Calculated properties

Within LC-ωPBE-D3(BJ)/SMD//B3LYP-D4, aqueous-phase Si–N bond cleavage by H2O in the silicon nitride model cluster Si(NH2)3-NH2 (1 further explicit water, in pure water, associative path) (remark: this method missed its lab check; in ωB97M-V/SMD it lies below a neighboring minimum, so is no barrier from that side) is found to have a G_rel(TS2) at 25 °C (Si–N bond rupture, isolated reactants = 0) of 2.5 kJ mol⁻¹.

Within r²SCAN, an O atom (bonded to 2 Ga and 2 Zn; 2.68 Å from the defect) at interstitial H (charge +1; as a hydroxyl; nearest metals Zn at 2.4 Å, Ga at 2.4 Å, Zn at 2.5 Å, Zn at 2.7 Å and Ga at 2.9 Å) in amorphous Ga-Zn mixed oxide with a molar Ga-to-Zn ratio of 1:2 (remark: not checked against measurements; a learned potential made the glass; without the cell's charged background, about 0.2 eV higher per unit of positive charge; with the core hole its sign may differ) is found to have an O 1s binding energy shift in the initial-state approximation, relative to the O mean in the pristine film of 0.17 eV and a defect-induced initial-state shift in the O 1s binding energy of the same atom of -0.05 eV.